Co3 Fe3 Pd2 Pt2 [Pmm2], 1/1 superlattice by HSE06 => computed VBM–CBM gap 0.0 eV
Co1 Ni1 W8 [P4/n], 2/2 superlattice by optPBE-vdW => computed VBM–CBM gap 0.0 eV
platinum digermanide (PtGe2) [Pnnm] by HISS => computed VBM–CBM gap 0.0 eV; vs measured: band gap 0 eV (metallic, no gap)
N2 Sc1 Y1 [P4/nmm], 2/2 superlattice by PBEsol => computed VBM–CBM gap 0.0 eV
Ag1 Au2 In1 [Pmmn] by r2SCAN => computed VBM–CBM gap 0.0 eV
Si4 Ta1 Ti1 [P2/c], 2/2 superlattice by HSE06 => computed VBM–CBM gap 0.0 eV
Ti4AlGaO2 [P-3m1], 2 + 2 superlattice by BEEF-vdW => computed VBM–CBM gap 0.0 eV
La4GePTe2 [Cmmm] by HSE06 => computed VBM–CBM gap 0.0 eV
Bi2 Pb2 S5, 2D sheet, untwisted bilayer, S over a subsurface S site of the other layer by rev-vdW-DF2 => computed VBM–CBM gap 0.8 eV
Mg1 Sb4 Sn2 Zn1 [I-4], 3/3 superlattice by r2SCAN => computed VBM–CBM gap 0.4 eV
Ca1 Ge2 Ni1 Sn1 [I4mm] by TM => computed VBM–CBM gap 0.0 eV
Cd1 La2 Si2 Zn1 [Imm2], 1/1 superlattice by TASK => computed VBM–CBM gap 0.0 eV
Mo3 Sn2 V3 [R32], 1/1 superlattice by PBEsol+SOC => computed VBM–CBM gap 0.0 eV
Co1 Pd3 [I4/mmm] by HSE06 => computed VBM–CBM gap 0.0 eV
Ca2 Cd1 Ga6 Li1 [P-4m2], 1/1 superlattice by revTPSS => computed VBM–CBM gap 0.0 eV
Bi1 Br2 O2 Sm1 [P4mm], 1/1 superlattice by rev-vdW-DF2 => computed VBM–CBM gap 0.0 eV
Ti3Te2Se [R32] by r2SCAN => computed VBM–CBM gap 0.0 eV
La1 O8 Ta2 Y1 [Cm], 1/1 superlattice by GW (G₀W₀@r²SCAN) => computed VBM–CBM gap 5.2 eV
wurtzite zinc monosulfide by HISS => computed VBM–CBM gap 4.0 eV; vs measured: band gap 3.91 eV (2H, 2 K, gap at Gamma)
Ag1 Ti1 [Pmma] by HSE06 => computed VBM–CBM gap 0.0 eV
Al1 K1 Sb1 [C2/m] by r2SCAN => computed VBM–CBM gap 0.7 eV
Mo3 Si2 W3 [R32], 1/1 superlattice by PBEsol+DMFT => computed VBM–CBM gap 0.0 eV
Mg2ZnAl2 [P2/m] by LDA => computed VBM–CBM gap 0.0 eV
NbSeS [R3m], 2 + 2 superlattice by r²SCAN+rVV10 => computed VBM–CBM gap 0.0 eV